DFT results

| Compound | Space group | Case | Theory | Remark | Result |
|---|---|---|---|---|---|
| SnSi5C6 | No. 156 | - | DFT (PBEsol) | - | cell volume per atom 11.2 Å³ per atom |
| CaLaAuSi3 | Amm2 | -0.75% biaxial strain in the (001) plane | DFT-LDA | - | average in-plane stress (tensile positive) -1.082 GPa |
| Mg2GeSiO6 | R3 | - | r2SCAN meta-GGA | - | cell volume per atom 9.2 Å³ per atom |
| RhCo3 | No. 187 | - | DFT (PBE) | - | crystal density 9.681 g cm⁻³; mean nearest-neighbour (NN) spacing 2.506 angstrom; lattice parameter a 2.596 angstrom; unit-cell parameter c 8.219 angstrom; shortest interatomic distance involving Rh 2.596 angstrom |
| ordered Zr0.25Ti0.75Si | No. 25 | - | TPSS | doubtful: it includes the strain energy of another functional's geometry | E_form -0.57 eV atom⁻¹ |
| Li2TaNbO6 | R3 | +2.4% biaxial strain in the (0001) plane | DFT-LDA | doubtful | me* 1.26 m₀ |
| ZrTa | P-3m1 | - | rSCAN | - | cell volume per atom 20.5 Å³ per atom |
| MgFeO2 | No. 166 | uniaxial [1-100] strain of +3% | DFT-LDA | - | density of states N(E) averaged over approximately EF ± 0.2 eV 0.458 states/eV per atom; average vF 1.961 10⁵ m/s; DOS spin polarization near EF -100 %; largest atomic spin magnetic moment 3.517 μ_B |
| bismuth oxysulfide (Bi2O2S) | No. 139 | - | CHGNet 0.3.0 (machine-learned potential) | - | elastic stiffness constant C11 144.7 GPa; elastic stiffness constant C12 109.3 GPa; elastic stiffness constant C13 68.33 GPa; elastic stiffness constant C33 113.5 GPa; elastic stiffness constant C44 -27.22 GPa |
| NbW3TiN5 | No. 156 | - | MACE-MPA-0 (machine-learned potential) | - | incompressibility 409 GPa |
| germanium monoxide (GeO) | No. 225 | - | HSE06 hybrid DFT | doubtful: the step to a band edge, which was taken from another method's bands, may not hold here | calculated electronic band gap 0.00 eV |
| hafnium germanate (HfGeO4) | No. 113 | - | DFT (PBE) | - | crystal density 7.769 g cm⁻³; mean nearest-neighbour (NN) spacing 1.953 angstrom; lattice parameter a 4.668 angstrom; unit-cell parameter c 6.181 angstrom; mean Ge-site bond distance (CN = 6) 1.945 angstrom |
| Mg4VN4 | No. 215 | +2.4% biaxial strain parallel to (001) | DFT (PBEsol) | - | magnetic moment 0.11 Bohr magnetons per atom |
| CuIn4GaS8 | No. 216 | +2% biaxial strain parallel to (111) | r2SCAN meta-GGA | - | density of states N(E) averaged over approximately EF ± 0.4 eV 0.070 states/eV per atom |
| ordered InSe0.25S0.75 | No. 1 | - | GW (G0W0@PBE) | - | calculated electronic band gap 1.83 eV |
| Zr2MoN3 | No. 164 | - | WC | - | density of states N(E) averaged over approximately EF ± 0.2 eV 0.512 states/eV per atom |